DFT results

S adatom on Ru(10$\bar{1}$0) by DFT-PBEsol → minimum adatom–Ru distance at the TS of the lowest-barrier hop 2.24 Å, height above the topmost atom of the clean surface at the saddle point of the lowest-barrier hop 1.38 Å, net atomic charge from Bader analysis at the saddle of the easiest hop -0.44 e, unsigned Hirshfeld spin moment of the adatom in the transition state for the easiest hop 0.00 μB
lone copper adatom on a pseudomorphic Ru monolayer film on W(110) by DFT-PBEsol (remark: the clean slab's structure differs between functionals; the added element's arrangement is assumed) → shortest interatomic distance to Ru at the equilibrium adsorption site (lowest in energy) 2.45 Å, adatom height at the lowest-energy site, relative to the outermost atom of the clean surface 1.52 Å, q$_{Bader}$ at the most stable adsorption site -0.03 e, abs(m$_{s}$) of the adatom from Hirshfeld partitioning, lowest-energy adsorption site 0.00 μB
single Cr atom adsorbed on clean RuAl(110) by rev-vdW-DF2 → minimum adatom–Ru distance at the TS of the lowest-barrier hop 2.34 Å, height above the topmost atom of the clean surface at the saddle point of the lowest-barrier hop 2.00 Å, net atomic charge from Bader analysis at the saddle of the easiest hop 0.33 e, unsigned Hirshfeld spin moment of the adatom in the transition state for the easiest hop 4.03 μB